First-principles data

crystal  space group  system  method  remark  result
a-Si₃N₄ (F: 4.3 nm⁻², NH: 4.3 nm⁻²)  -  reaction N-H* + SiMe3(NMe2) → N-SiMe3* + HNMe2 (SiMe3(NMe2) = (dimethylamino)trimethylsilane), A = 1.16 nm² per cell  HSE06-D3(BJ)//r2SCAN+rVV10  r2SCAN+rVV10 missed its lab check on barriers; its edge-sharing tetrahedra may be unusually reactive; one patch of a glass that a learned potential made; the slab has a lower form  activation barrier from the adsorbed state 1.16 eV; ETS relative to the separated reactants 0.31 eV
cubic BAs  -  tungsten interstitial defect  DD-RSH-CAM  a lower state may be missing; this method missed its lab check on levels  photoluminescence linewidth at room temperature for recombination of a conduction-band electron with the defect in charge state +1 0.20 eV
gas-phase DEA reaction AsOI₂ + e⁻ → AsI₂ + O⁻  -  -  CCSD(T)//ωB97X-D3(BJ)  not checked against measurements  thermochemical reaction threshold ΔE(0 K) 2.08 eV
single Mo atom on freestanding monolayer 1H-MoSe₂ with an O_Se substitutional defect in the upper face  -  in its most strongly bound position  r2SCAN+rVV10  -  height relative to the layer mid-plane (negative below) -1.51 Å; Bader charge of Mo 0.85 e; Mo magnetic moment (Hirshfeld) 0.00 μ_B; total magnetization 0 μ_B; minimum Mo-Mo distance 2.16 Å; shortest Mo-Se distance 2.40 Å
gas-phase dissociative ionization e⁻ + AsCl2(NHMe) → AsCl(NHMe)⁺ + Cl + 2 e⁻  -  -  r2SCAN-D4//ωB97X-D3(BJ)  not checked against measurements  thermochemical reaction threshold ΔE(0 K) 10.39 eV
polar Pca2₁ phase of ZrO₂ with 18.8 cat.% Al and compensating vacancies on 4.69% of O sites  -  unstressed, disorder represented by a single Zr₂₆Al₆O₆₁ quasirandom cell  r2SCAN+rVV10  not checked against measurements; the polar phase is strongly distorted  average high-frequency dielectric constant ε∞ 4.68
bare MgO(100)  -  surface Mg atom (bonded to 5 O, and to F of the adsorbate; 0.1 Å above the adsorbate-free surface's top heavy atom; one of 4 alike) beside intact adsorbed WF6, coverage 0.71 per nm²  PBEsol ΔSCF on r2SCAN+rVV10 geometries  its lab check passed, but had no case like this; a bond of the surface opens  XPS chemical shift of Mg 2p3/2 from the substrate component 0.79 eV
polar orthorhombic (Pca21) Hf0.5Zr0.5O2 with La on 6.25% of the cation sites and compensating vacancies on 1.56% of the O sites  -  (001) film at -2% biaxial strain, one quasi-random Hf15Zr15La2O63 cell, single domain, axis 1 the long one and 3 along the polarization as counted from fluorite  DFT-PBEsol  not checked against measurements  second-order elastic constant C11 399 GPa; second-order elastic constant C22 351 GPa; second-order elastic constant C33 383 GPa; second-order elastic constant C23 139 GPa; second-order elastic constant C13 136 GPa; second-order elastic constant C12 174 GPa
a Ga dangling bond (backed by two As and one O) with Mg in place of the Ga near the interface of Al2O3 on Ga-terminated GaAs(001)  -  0.7 Å into the GaAs from interface 1, the upper cation-terminated (001) face of GaAs against Al2O3  DFT-HSE06  one site in one model; one charge is only metastable; the defect moves or rebonds away from this site; this method missed its lab check  defect transition level (+1/0) above EV of GaAs -0.21 eV
gas-phase fragmentation of TaCl₄(OH)⁺ to Cl⁺ and neutral TaCl₃(OH)  -  -  ωB97M-V//ωB97X-D3(BJ)  not checked against measurements  reaction energy for dissociation at 0 K 6.70 eV
Mo  Im-3m  step along [001] on the (110) surface, unreconstructed, one layer high, from the vicinal (320) surface with terraces 11.1 Å wide, for the Mo atom with 8 neighbours within 3.25 Å  DFT-PBEsol  -  displacement u⊥ from the bulk lattice site (normal to the vicinal plane, positive outwards) -0.20 Å; mean bond strain with respect to the bulk crystal -3.4 %; occupied d-band center relative to the Fermi level -2.13 eV
amorphous In-Ga oxide (In:Ga = 2:1)  -  Ga atom (bonded to 5 O; 3.27 Å from the defect) at interstitial H (charge -1; as a hydroxyl; nearest metals In at 2.4 Å, In at 2.5 Å, In at 2.6 Å, Ga at 2.8 Å and In at 3.1 Å)  HSE06 on r2SCAN geometries  such values missed their lab check; a learned potential made the glass; the structure isn't a minimum in HSE06; it may ionize in a larger cell; metals trap two of the electrons, and in HSE06 such forms are almost never as stable as charge +1  ⁷¹Ga C_Q 26.5 MHz
gaseous SiH2(OtBu)  -  name: (tert-butoxo)dihydridosilicon  ωB97M-V without VV10//ωB97X-D3(BJ)  not checked against measurements  rotationally averaged electronic polarisability in the static limit 12.8 Å^3
gas-phase reaction B(CH2tBu)Cl2 → BCl2 + CH2tBu  -  -  a collision-limit estimate on ωB97M-V//PBE0-D3(BJ)  not checked against measurements  upper-limit estimate of log10(k∞ / s⁻¹) at T = 200 °C -28.0; upper-limit estimate of log10(k∞ / s⁻¹) at T = 300 °C -19.6; upper-limit estimate of log10(k∞ / s⁻¹) at T = 400 °C -13.6
Si₂Cl₆ on Si(110) terminated by one H atom per surface Si atom  -  associative (non-dissociative) adsorption at 0.80 nm⁻²  HSE06-D3//r2SCAN+rVV10  not checked against measurements  adsorption energy (negative if bound) -0.55 eV
vacant N site near the interface of Si₃N₄ on both polar faces of Al₀.₂₅Ga₀.₇₅N  -  in Al₀.₂₅Ga₀.₇₅N, 3.3 Å from interface 2 (Al₀.₂₅Ga₀.₇₅N (0001̄), N face, against Si₃N₄), 1 Al + 3 Ga neighbours  DFT-r2SCAN  one site in one model; not converged with the cell's size; the same calculation in HSE06 missed its lab check  U_eff (q = +2) -0.14 eV
the gas-phase dissociative ionization e⁻ + Sn(CH2tBu)Cl3 → SnCl3 + CH2tBu⁺ (rearranged) + 2 e⁻  -  -  ωB97M-V//ωB97X-D3(BJ)  not checked against measurements  thermochemical reaction threshold ΔE(0 K) 9.28 eV
H atom loss from gaseous HfH₂F₂ to form HfHF₂  -  -  CCSD(T)//ωB97X-D3(BJ)  not checked against measurements  bond dissociation energy at 0 K 3.43 eV
InGaZnO₄  P2/m  gallium-oxygen pair (Ga_Zn–Oᵢ), Ga and Zn ordered in rows, charge 0, spin 1/2, about C1 symmetry, nucleus: Ga with 5 O at 1.82 to 2.25 Å, 4.21 Å from the atom with the most spin  r2SCAN on HSE06 geometries  this charge is never the stable one  ⁶⁹Ga quadrupole coupling constant 18.8 MHz; Voronoi spin population of the atom 0.004 electrons
gaseous CrOBr2  -  name: dibromooxochromium  ωB97M-V//ωB97X-D3(BJ)  not checked against measurements; spin-contaminated  vertical ionisation energy (VIE) 10.41 eV; ionization energy (adiabatic) 10.35 eV; VDE of the anion 3.58 eV
clean (110) surface of tungsten  -  reaction [C2H5O]* + HfCl4 → Cl* + [C2H5O]HfCl3 at a full inhibitor layer of ethanol (bound by EtOH → C2H5O* + ½ H2; 6.7 per nm²), A = 1.48 nm², P = 10 Pa  transition-state theory on r2SCAN+rVV10  not checked against measurements; a higher saddle may lie on the way; a lower path may exist; an unconfirmed saddle; the separated products may be too high; with estimated vibrations  log10 of the net rate per site in s⁻¹ at 150 °C, for this reaction in the absence of competing ones -18.6; log10 of the net rate per site in s⁻¹ at 250 °C, for this reaction in the absence of competing ones -15.3; log10 of the net rate per site in s⁻¹ at 350 °C, for this reaction in the absence of competing ones -12.9
gaseous OsF5⁺  -  triplet, cation of: osmium pentafluoride  ωB97X-D3(BJ)  -  smallest osmium–fluorine internuclear separation (central atom to ligand) 1.763 Å; longest Os–F distance from the central atom to a ligand 1.829 Å; min ∠F-Os-F 90 deg; largest fluorine–osmium–fluorine bond angle 180 deg
the gas-phase ion-pair formation e⁻ + MnCl(CO)2 → Mn(CO)2⁺ + Cl⁻ + e⁻  -  -  PBE0-D3(BJ)//ωB97X-D3(BJ)  not checked against measurements  thermochemical reaction threshold ΔE(0 K) 7.25 eV
SiCl₃OCH₃* dissociation to CH₃O* + SiCl₃* on TaSi₂(101̄2)-Si  -  -  RPBE//rev-vdW-DF2  DFT didn't follow the whole path  saddle-point energy with respect to the gaseous reactant 1.09 eV